Computed values

Formula & Case & Theory & Remark & Result \\
\hline
layered hexagonal Al$_{0.83}$Sc$_{0.17}$N doped with 16.7 cat% La, held flat & stress-free, one quasi-random Al32Sc8La8N48 cell & r2SCAN+rVV10 & - & Al effective coordination number 4.0; average first-shell bond length of Al 1.956 angstrom; La effective coordination number 4.6; average first-shell bond length of La 2.365 angstrom; Sc effective coordination number 4.4; average first-shell bond length of Sc 2.115 angstrom \\
wurtzite-phase Al$_{0.75}$Sc$_{0.25}$N in which 2.08% of the anions are replaced by carbon and 2.08% by oxygen & stress-free, one quasi-random Al36Sc12CN46O cell & r2SCAN+rVV10 & - & Al effective coordination number 4.0; average first-shell bond length of Al 1.902 angstrom; Sc effective coordination number 4.0; average first-shell bond length of Sc 2.080 angstrom; N effective coordination number 3.8; average first-shell bond length of N 1.928 angstrom \\
wz-AlN:Sr,Hf with 8.33% Sr and 8.33% Hf as percentages of all cation sites & stress-free, one quasi-random Al40Sr4Hf4N48 cell & r2SCAN+rVV10 & - & Al effective coordination number 3.9; average first-shell bond length of Al 1.905 angstrom; Sr effective coordination number 4.1; average first-shell bond length of Sr 2.373 angstrom; Hf effective coordination number 4.1; average first-shell bond length of Hf 2.058 angstrom \\
cubic rocksalt (B1) AlN with 25% gadolinium substitution on the cation sublattice & stress-free, one quasi-random Al36Gd12N48 cell & r2SCAN+rVV10 & - & Al effective coordination number 4.9; average first-shell bond length of Al 2.015 angstrom; Gd effective coordination number 5.5; average first-shell bond length of Gd 2.349 angstrom; N effective coordination number 4.4; average first-shell bond length of N 2.051 angstrom \\
AlN (wurtzite), Nd content 4.17% of cation sites & stress-free, one quasi-random Al46Nd2N48 cell & r2SCAN+rVV10 & - & Al effective coordination number 4.0; average first-shell bond length of Al 1.896 angstrom; Nd effective coordination number 4.0; average first-shell bond length of Nd 2.257 angstrom; N effective coordination number 3.9; average first-shell bond length of N 1.898 angstrom \\
wz-AlN:Be,Ge with 12.5% Be and 12.5% Ge as percentages of all cation sites & stress-free, one quasi-random Al36Be6Ge6N48 cell & r2SCAN+rVV10 & - & Al effective coordination number 3.9; average first-shell bond length of Al 1.882 angstrom; Ge effective coordination number 4.0; average first-shell bond length of Ge 1.865 angstrom; Be effective coordination number 3.9; average first-shell bond length of Be 1.811 angstrom \\
AlN (wurtzite), B content 16.7% of cation sites & (0001) film at 0% biaxial strain, one quasi-random Al40B8N48 cell & r2SCAN+rVV10 & - & Al effective coordination number 4.0; average first-shell bond length of Al 1.877 angstrom; B effective coordination number 3.9; average first-shell bond length of B 1.649 angstrom; N effective coordination number 3.7; average first-shell bond length of N 1.814 angstrom \\
layered hexagonal Al$_{0.67}$Sc$_{0.33}$N doped with 8.33 cat% Ga, held flat & clamped to the wurtzite phase's (0001) plane at +1% biaxial strain, one quasi-random Al28Sc16Ga4N48 cell & r2SCAN+rVV10 & - & Al effective coordination number 3.7; average first-shell bond length of Al 1.886 angstrom; Sc effective coordination number 4.5; average first-shell bond length of Sc 2.061 angstrom; Ga effective coordination number 3.5; average first-shell bond length of Ga 1.905 angstrom \\
aluminum-doped tetragonal HfO$_{2}$ (space group P42/nmc) with Al on 6.25% of its cation sites and compensating vacancies on 1.56% of its O sites & clamped to the polar phase's (111) plane at +2% biaxial strain, in its own lowest orientation, one quasi-random Hf30Al2O63 cell & r2SCAN+rVV10 & the tetragonal cell is distorted, and is tetragonal only on average & Al effective coordination number 4.4; average first-shell bond length of Al 1.833 angstrom; Hf effective coordination number 6.3; average first-shell bond length of Hf 2.126 angstrom; O effective coordination number 3.1; average first-shell bond length of O 2.102 angstrom \\
wz-AlN:Zn,Sn with 4.17% Zn and 4.17% Sn as percentages of all cation sites & stress-free, one quasi-random Al44Zn2Sn2N48 cell & r2SCAN+rVV10 & - & Al effective coordination number 4.0; average first-shell bond length of Al 1.891 angstrom; Zn effective coordination number 4.0; average first-shell bond length of Zn 2.024 angstrom; Sn effective coordination number 4.0; average first-shell bond length of Sn 2.038 angstrom \\
wz-AlN:Zn,Sn with 25% Zn and 25% Sn as percentages of all cation sites & stress-free, one quasi-random Al24Zn12Sn12N48 cell & r2SCAN+rVV10 & - & Al effective coordination number 3.9; average first-shell bond length of Al 1.901 angstrom; Zn effective coordination number 3.9; average first-shell bond length of Zn 2.031 angstrom; Sn effective coordination number 3.9; average first-shell bond length of Sn 2.052 angstrom \\
Be/O co-substituted B1-AlN (Be on 8.33% of cation sites, O on 8.33% of anion sites) & stress-free, one quasi-random Al44Be4N44O4 cell & r2SCAN+rVV10 & - & Al effective coordination number 6.0; average first-shell bond length of Al 2.007 angstrom; Be effective coordination number 3.6; average first-shell bond length of Be 1.819 angstrom; N effective coordination number 5.8; average first-shell bond length of N 1.995 angstrom \\
layered hexagonal (held flat) AlN with Ca on 4.17% of the cation sites and O on 4.17% of the anion sites & stress-free, one quasi-random Al46Ca2N46O2 cell & r2SCAN+rVV10 & - & Al effective coordination number 4.6; average first-shell bond length of Al 1.944 angstrom; Ca effective coordination number 5.0; average first-shell bond length of Ca 2.195 angstrom; N effective coordination number 4.6; average first-shell bond length of N 1.950 angstrom \\
Al$_{0.75}$Sc$_{0.25}$N (wurtzite), Y content 8.33% of cation sites & stress-free, one quasi-random Al32Sc12Y4N48 cell & r2SCAN+rVV10 & - & Al effective coordination number 4.0; average first-shell bond length of Al 1.910 angstrom; Y effective coordination number 4.1; average first-shell bond length of Y 2.205 angstrom; Sc effective coordination number 4.0; average first-shell bond length of Sc 2.085 angstrom \\
B3-type Al$_{0.67}$Sc$_{0.33}$N with La at 12.5% cation-site occupancy & stress-free, one quasi-random Al26Sc16La6N48 cell & r2SCAN+rVV10 & - & Al effective coordination number 4.0; average first-shell bond length of Al 1.925 angstrom; Sc effective coordination number 4.0; average first-shell bond length of Sc 2.090 angstrom; La effective coordination number 4.0; average first-shell bond length of La 2.352 angstrom \\
layered hexagonal AlN doped with 25 cat% Er, held flat & stress-free, one quasi-random Al36Er12N48 cell & r2SCAN+rVV10 & - & Al effective coordination number 4.2; average first-shell bond length of Al 1.963 angstrom; Er effective coordination number 4.8; average first-shell bond length of Er 2.220 angstrom; N effective coordination number 4.0; average first-shell bond length of N 2.001 angstrom \\